{"compound": "amorphous ternary oxide containing indium and gallium in a mole ratio of 1 to 5", "system": "O atom (bonded to 3 Ga at 1.83 to 1.94 Å), quenched sample no. 8, free of defects", "method": "LAK on r²SCAN geometries", "remark": "such values missed their lab check; a learned potential made the glass", "¹⁷O quadrupole coupling constant (C_Q) [MHz]": 4.19}
{"compound": "amorphous In-Ga oxide (In:Ga = 1:2)", "system": "O atom (bonded to 2 In and 1 Ga at 1.89 to 2.11 Å), defect-free, quenched sample 3", "method": "LAK on r²SCAN geometries", "remark": "such values missed their lab check; a learned potential made the glass", "¹⁷O quadrupole coupling constant (C_Q) [MHz]": 2.92}
{"compound": "amorphous ternary oxide containing gallium and zinc in a mole ratio of 5 to 1", "system": "O atom (bonded to 3 Ga; 3.46 Å from the defect) at an O vacancy holding one H (charge +1; as H on metal; the missing O was bonded to 3 Ga; nearest metals Ga at 1.7 Å, Ga at 1.8 Å, Ga at 2.6 Å, Ga at 3.3 Å and Ga at 3.4 Å)", "method": "r2SCAN", "remark": "such values missed their lab check; a learned potential made the glass; includes a lasting rearrangement of the glass", "¹⁷O quadrupole coupling constant (C_Q) [MHz]": 4.30, "quadrupole asymmetry parameter η": 0.07}
{"compound": "amorphous In-Ga-Zn oxide (In:Ga:Zn = 2:1:3)", "system": "O atom (bonded to 1 In and 2 Zn; 2.78 Å from the defect) at interstitial H (charge -1; as H on metal; nearest metals In at 1.8 Å, Zn at 2.4 Å, Zn at 2.5 Å, In at 2.8 Å and Zn at 3.0 Å)", "method": "LAK on r²SCAN geometries", "remark": "such values missed their lab check; a learned potential made the glass; usually not the lowest form at this charge", "¹⁷O quadrupole coupling constant (C_Q) [MHz]": 5.13}
{"compound": "amorphous ternary oxide containing indium and zinc in a mole ratio of 1 to 2", "system": "O atom (bonded to 2 In and 2 Zn; 2.96 Å from the defect) at interstitial H (charge -1; as H on metal; nearest metals Zn at 1.8 Å, In at 2.0 Å, Zn at 2.8 Å, Zn at 3.0 Å and In at 3.0 Å)", "method": "r2SCAN", "remark": "such values missed their lab check; a learned potential made the glass; usually not the lowest form at this charge", "¹⁷O quadrupole coupling constant (C_Q) [MHz]": 1.55, "quadrupole asymmetry parameter η": 0.77}
{"compound": "amorphous oxide with a metal composition of In:Ga:Zn = 1:3:2", "system": "O atom (bonded to 3 Ga at 1.85 to 1.89 Å), quenched sample no. 8, free of defects", "method": "r²SCAN with semicore states", "remark": "such values missed their lab check; a learned potential made the glass", "¹⁷O quadrupole coupling constant (C_Q) [MHz]": 6.05}
{"compound": "amorphous In-Ga-Zn oxide (In:Ga:Zn = 3:2:1)", "system": "O atom (bonded to 1 In, 1 Ga and 1 Zn at 1.81 to 2.13 Å), defect-free, quenched sample 7", "method": "LAK on r²SCAN geometries", "remark": "such values missed their lab check; a learned potential made the glass", "¹⁷O quadrupole coupling constant (C_Q) [MHz]": 4.45}
{"compound": "amorphous ternary oxide containing indium and gallium in a mole ratio of 3 to 1", "system": "O atom (bonded to 3 In and 1 Ga at 1.94 to 2.38 Å), quenched sample no. 5, free of defects", "method": "LAK on r²SCAN geometries", "remark": "such values missed their lab check; a learned potential made the glass", "¹⁷O quadrupole coupling constant (C_Q) [MHz]": -1.90}
{"compound": "amorphous oxide with a metal composition of In:Ga:Zn = 1:1:4", "system": "O atom (bonded to 1 In, 1 Ga and 1 Zn; to 1 In, 2 Ga and 1 Zn without the defect; 2.70 Å from the defect) at an O vacancy (charge 0; the missing O was bonded to 1 In and 2 Zn; nearest metals Zn at 1.6 Å, Zn at 1.7 Å, In at 1.8 Å, Zn at 2.8 Å and In at 3.0 Å)", "method": "HSE06 on r²SCAN geometries", "remark": "such values missed their lab check; a learned potential made the glass", "¹⁷O quadrupole coupling constant (C_Q) [MHz]": 4.36}
{"compound": "amorphous ternary oxide containing gallium and zinc in a mole ratio of 1 to 1", "system": "O atom (bonded to 2 Ga and 1 Zn; 2.69 Å from the defect) at an O vacancy (charge +2; the missing O was bonded to 2 Ga and 1 Zn; nearest metals Ga at 1.9 Å, Zn at 2.0 Å, Ga at 2.7 Å, Ga at 3.3 Å and Zn at 3.4 Å)", "method": "HSE06 on r²SCAN geometries", "remark": "such values missed their lab check; a learned potential made the glass", "¹⁷O quadrupole coupling constant (C_Q) [MHz]": -5.52}
{"compound": "amorphous In-Zn oxide (In:Zn = 2:1)", "system": "O atom (bonded to 3 In at 2.06 to 2.13 Å), defect-free, quenched sample 8", "method": "r²SCAN with semicore states", "remark": "such values missed their lab check; a learned potential made the glass", "¹⁷O quadrupole coupling constant (C_Q) [MHz]": 3.82}
{"compound": "amorphous oxide with a metal composition of In:Ga:Zn = 1:3:6", "system": "O atom (bonded to 2 Ga and 1 Zn; 3.48 Å from the defect) at an O vacancy holding one H (charge +1; as H on metal; the missing O was bonded to 1 Ga and 3 Zn; nearest metals Zn at 1.7 Å, Zn at 2.1 Å, Ga at 2.7 Å, Zn at 2.7 Å and Ga at 3.5 Å)", "method": "r2SCAN", "remark": "such values missed their lab check; a learned potential made the glass; the sign means little, as η is near 1", "¹⁷O quadrupole coupling constant (C_Q) [MHz]": 4.46, "quadrupole asymmetry parameter η": 0.98}